A neutral vacant Mo site in double perovskite La<sub>2</sub>LiMoO<sub>6</sub> (40-atom simulation cell) was studied in r²SCAN (remark: doubtful: two programs disagree under PBEsol), where its largest spin moment on one atom equals 0.530 μB.

The (110) surface of Nb2RhCo (P4/mmm) (5.9 Å film) was studied in r2SCAN+rVV10, where its work function equals 4.34 eV.

A (001) film of CaSn2Te3 (about 13 Å thick ({110} on the underlying cubic axes), with Se for the outermost Te) was studied in GGA-PBEsol, where its mean distance to the nearest neighbour equals 2.934 Å, its height between the outermost atoms equals 10.71 Å and its distance from a replaced site to the nearest atom of the rest of the film equals 2.782 Å.

Within r²SCAN, Ni incorporated on the Ag sublattice in AuAg<sub>2</sub>In intermetallic (I4/mmm) (1 of 18 replaced) is found to have a substitution energy of 0.46 eV.

Within rev-vdW-DF2, C<sub>5</sub>Si<sub>2</sub>Ta<sub>2</sub>Ti (P3m1) is found to have a density of states within about 0.4 eV of the Fermi level of 0.328 states/eV per atom.

Yb<sub>3</sub>GdCu<sub>8</sub> intermetallic (P-4m2) was studied in MACE-MPA-0 (machine-learned potential), where its elastic Debye temperature equals 215.6 K.

Within r²SCAN, calcium platinum rhodium silicide (Ca<sub>2</sub>PtRhSi<sub>2</sub>) (P2<sub>1</sub>/m) is found to have a volume of 19.8 Å³/atom.

Within MS-PBEl, Al<sub>3</sub>As<sub>5</sub>BGa (R3m) is found to have a calculated smallest direct gap of 0.502 eV.

The (100) surface of Eu2CN2Cl2 (C2/m) (14.2 Å film) was studied in HSE12, where its electron affinity equals 0.95 eV.

SSc<sub>6</sub>Te<sub>4</sub> (C2/m) was studied in PET-OMat-S (machine-learned potential), where its elastic Debye temperature equals 272.9 K.

The (100) surface of InMnF3 (Ama2) (6.1 Å film) was studied in HSEsol (remark: not the ground state), where its largest spin moment on one atom equals 4.351 μB.

Within GGA-PBEsol, BBrCl<sub>4</sub>Sc<sub>4</sub> (C2/m) is found to have a formation energy of -1.70 eV/atom.

A neutral vacant Cl site (site 1 of 2) in ordered MnClBr<sub>0.5</sub>I<sub>0.5</sub> (Cm) (24-atom simulation cell) was studied in SOGGA, where its net spin moment of the cell equals 0.965 μB and its largest spin moment on one atom equals 4.416 μB.

The (11-20) surface of ordered Cs<sub>1.5</sub>Rb<sub>1.5</sub>Bi (P3m1) (12.9 Å thick film) was studied in r²SCAN, where its surface energy equals 0.20 J/m2.

Within HISS, Zr5Ru6Al (C2/m) is found to have a density of states within about 0.4 eV of the Fermi level of 0.184 states/eV per atom.

Within r²SCAN, Ag incorporated on the Cd sublattice (site 4 of 4) in ordered Cd<sub>0.8</sub>Zn<sub>0.2</sub>S<sub>0.8</sub>Se<sub>0.2</sub> (Imm2) (1 of 12 replaced) is found to have a substitution energy of 2.29 eV.

Within HSE, Fe<sub>2</sub>Co<sub>3</sub>Ni<sub>4</sub> intermetallic (C2/m) is found to have a magnetic moment of 1.65 μB/atom.

Within DD-PBE0, Cu incorporated on the Hg sublattice in ordered Mg<sub>0.25</sub>Hg<sub>0.25</sub>Zn<sub>0.5</sub>S (I-42m) (1 of 4 replaced) is found to have a calculated widest gap near the Fermi level of 2.061 eV, a calculated gap between filled and empty levels of 0.000 eV and a largest spin moment on one atom of 0.352 μB.

Within GGA-PBEsol, the (11-20) surface of V2AlN (P63/mmc) (5.7 Å film) is found to have a density of states within about 0.2 eV of the Fermi level of 0.969 states/eV per atom.

The (100) surface of PdAl<sub>3</sub> intermetallic (Pnma) (13.4 Å thick film) was studied in LDA (remark: doubtful: it includes the strain energy of another functional's geometry), where its surface energy equals 1.74 J/m2.

Within HISS, Heusler Co<sub>2</sub>MnSi (Fm-3m) is found to have a density of states within about 0.4 eV of the Fermi level of 0.346 states/eV per atom, a spin polarisation near the Fermi level of -16.88 % and a largest spin moment on one atom of 3.640 μB. Experimentally, it has an ordered moment of 3.57 μB (Heusler, for Mn).

Within vdW-DF-cx, titanium telluride (Ti<sub>3</sub>Te<sub>2</sub>) (I4/mmm) is found to have a density of states within about 0.2 eV of the Fermi level of 0.834 states/eV per atom.

MnIr<sub>2</sub>Al<sub>3</sub> intermetallic (P4/mmm) was studied in GGA-PBEsol, where its density of states within about 0.2 eV of the Fermi level equals 0.448 states/eV per atom, its spin polarisation near the Fermi level equals -72.96 %, its shear modulus (Hill average) equals 115.0 GPa, its Young's modulus (Hill average) equals 290.8 GPa, its elastic constant C11 equals 352.0 GPa and its elastic constant C12 equals 155.1 GPa.

Within HSE, the (0001) surface of Pd<sub>8</sub>AuSn<sub>6</sub> intermetallic (R-3) (10.9 Å thick film) (remark: doubtful: it includes the strain energy of another functional's geometry) is found to have a surface energy of 0.68 J/m2.

The (110) surface of Pt<sub>2</sub>Pd<sub>2</sub>Sn intermetallic (C2/m) (10.2 Å thick film) was studied in LDA, where its work function equals 5.24 eV.

An atomically thin sheet of ordered GeS<sub>0.5</sub>Se<sub>0.5</sub> (Pmc2<sub>1</sub>) (3 ML) was studied in LDA (remark: doubtful), where its electron affinity equals 3.65 eV.

Within GGA-PBEsol, the (101) surface of Hf<sub>5</sub>Fe<sub>4</sub>Cu intermetallic (P4/mmm) (9.1 Å thick film) is found to have a surface energy of 2.81 J/m2.

The (100) surface of BaRh<sub>2</sub>Zn<sub>2</sub> intermetallic (I4/mmm) (11.2 Å thick film) was studied in r²SCAN, where its surface energy equals 1.09 J/m2.

Within mBEEF, S incorporated on the I sublattice in H<sub>4</sub>IN (P4/nmm) (1 of 8 replaced) is found to have a net spin moment of the cell of 1.001 μB and a largest spin moment on one atom of 0.494 μB.

Within LDA, Fe6AlGe (P-6m2) is found to have a density of states within about 0.4 eV of the Fermi level of 0.860 states/eV per atom, a spin polarisation near the Fermi level of -27.78 % and a largest spin moment on one atom of 2.201 μB.

Within vdW-DF-C09, the (10-11) surface of ordered Ga<sub>0.4</sub>Al<sub>0.6</sub> (R-3m) (10.0 Å thick film) (remark: doubtful: it includes the strain energy of another functional's geometry) is found to have a surface energy of 0.98 J/m2.

Within GGA-PBEsol, BaCuSn intermetallic (P4/nmm) is found to have a volume of 27.7 Å³/atom.